First-principles data

We ran HSEsol+SOC on a 2D slab of Zr2Pt3Se10 (space group C2/m) (1 layer) and found that its computed bandgap is 1.20 eV. When a vanadium substitutional on Cu in L12 AuCu3 (1 in 24) is calculated with DFT (PBEsol) (remark: doubtful), the total magnetic moment per cell is 2.763 μ_B. We ran DFT (PBEsol) on a neutral V vacancy (6-fold site) in VTaC2 (space group P3) (36-atom cell) and found that its N(E) within ~0.4 eV of EF is 0.415 states/eV per atom. When a neutral V(S) center (site 2 of 5) in Cd2Zn3S5 (space group Cm) (30-atom cell) is calculated with HISS, the computed largest energy gap near the Fermi level is 2.833 eV and the computed HOMO-LUMO gap is 2.833 eV. When a (100)-oriented Ti2VC3 surface (space group I4/mmm) (4.5 Å film) is calculated with DFT (r2SCAN), the electron work function is 4.07 eV. When TiWCo4Ni2 (space group Pmm2) is calculated with DFT (PBEsol), the N(E) within ~0.4 eV of EF is 0.836 states/eV per atom, the spin polarisation of the electronic states near the Fermi level is -19.33 % and the largest single-site spin moment (m_max) is 0.473 μ_B. We ran DFT (PBEsol) on a neutral V(Ge) center (site 4 of 7) in Ge7Si (space group Pm) (32-atom cell, Si-rich) and found that its energy of formation is 2.34 eV. When Ag2SiTe3 (space group Cmc2_1) is calculated with DFT (r2SCAN), the conduction-band effective mass is 0.13 m_e. When a 2D slab of Sc4C2F3 (space group P-3m1) (1 layer) is calculated with HSE06+D3(BJ), the N(E) within ~0.2 eV of EF is 0.262 states/eV per atom. We ran BEEF-vdW on Al substituting for Co (next to 6 Co and 6 Fe) in Fe2Co5Pt (space group R3m) (20% Al) and found that its N(E) within ~0.4 eV of EF is 1.092 states/eV per atom, its spin polarisation of the electronic states near the Fermi level is -44.55 %, its total magnetic moment per cell is 10.25 μ_B and its largest single-site spin moment (m_max) is 1.884 μ_B. When a neutral Al(Hf) center in HfCu2Al (space group P6_3/mmc) (32-atom cell) is calculated with r2SCAN+D3(BJ)-ATM, the N(E) within ~0.4 eV of EF is 0.354 states/eV per atom. When a neutral V(La) center in Mg6LaIn2 (space group P4/mmm) (36-atom cell, from the pure elements) is calculated with hybrid DFT (HSE06) (remark: doubtful: it includes the strain energy of another functional's geometry), the energy of formation is 3.54 eV. When a neutral V(Ga) center (site 5 of 5) in Ga8PAs7 (space group Pmm2) (32-atom cell, from the pure elements) is calculated with DFT (r2SCAN), the energy of formation is 4.10 eV. When a Hf(Pb) center (site 1 of 2) in Pb3O4 (space group Pbam) (1 in 12) is calculated with MACE-MPA-0 (machine-learned potential), the energy of substitution is -7.42 eV. We ran PET-OMat-S (machine-learned potential) on a Pd(Ni) center (4-fold site) in Ca2Ni3GaSi4 (space group C222) (1 in 9) and found that its energy of substitution is -0.54 eV. When SeS (space group P212121) is calculated with HSE06+D3(BJ), the computed largest energy gap near the Fermi level is 2.163 eV and the computed HOMO-LUMO gap is 2.163 eV. When a Mg(Al) center in Zr3AlC2 MAX phase (1 in 6) is calculated with HSE12, the N(E) within ~0.4 eV of EF is 0.246 states/eV per atom. When a neutral V(Mo) center in Hf2Mo3Cr (space group R-3m) (24-atom cell, from the pure elements) is calculated with DFT (PBEsol), the energy of formation is 3.53 eV. When an As(S) center in AgHgSBr (space group Pmma) (1 in 8) is calculated with PET-OMAD-S (machine-learned potential), the energy of substitution is 1.06 eV. When the (110) surface of TaPt (space group Pmma) (8.7 Å film) is calculated with DFT (r2SCAN), the specific surface energy is 2.79 J m⁻². We ran SCAN+rVV10 on a (010)-oriented HgZn2SSe2 surface (space group Cm) (4.0 Å film) and found that its ionization potential is 5.98 eV. When Pb substituting for In in Pt7In (space group Fm-3m) (1 in 4) is calculated with DFT (PBEsol), the N(E) within ~0.4 eV of EF is 1.016 states/eV per atom. We ran DFT-LDA on a (001)-oriented Zr2VMnGe2 surface (space group P-4m2) (21.2 Å film) and found that its N(E) within ~0.2 eV of EF is 0.931 states/eV per atom, its spin polarisation of the electronic states near the Fermi level is -0.53 % and its largest single-site spin moment (m_max) is 1.544 μ_B. When Ru2IrCuAl2 (space group P4/mmm) is calculated with PET-MAD-S 1.6 (machine-learned potential), the enthalpy of formation is -0.42 eV/atom. When a (001)-oriented BaTiO3 surface (space group P2_1/m) (6.3 Å film) is calculated with hybrid DFT (HSE06), the computed smallest direct gap is 5.301 eV. In experiments on bulk BaTiO3 (tetragonal, P4mm), the smallest direct gap is 3.05 eV (single crystal, 298 K, from k^2 extrapolation, optical absorption edge). When In2AlN2P (space group Imm2) is calculated with PET-OMAD-S (machine-learned potential), the minimum optical phonon frequency ω_min at the Γ point (imaginary modes negative) is -320.3 cm^-1. When La10Sn4O3 (space group I4/mmm) is calculated with optB88-vdW, the N(E) within ~0.4 eV of EF is 0.895 states/eV per atom. When a Sc(Zr) center in 1T-ZrTe2 (space group P-3m1) (1 in 9) is calculated with OFR2, the N(E) within ~0.4 eV of EF is 0.246 states/eV per atom. We ran HSEsol on a Bi(Nb) center in NbPd2 (space group Immm) (1 in 9) and found that its N(E) within ~0.4 eV of EF is 0.501 states/eV per atom. When the (100) surface of CdHg4S2Se3 (space group Imm2) (4.3 Å film) is calculated with HISS, the ionization potential is 6.25 eV. We ran DD-RSH-CAM on a Sn(As) center in ScAsS3 (space group Pnma) (1 in 8) and found that its total magnetic moment per cell is 1 μ_B and its largest single-site spin moment (m_max) is 0.282 μ_B. We ran MACE-MPA-0 (machine-learned potential) on In3Ti2SnO6 (space group C2/m) and found that its volume is 15.6 Å³/atom.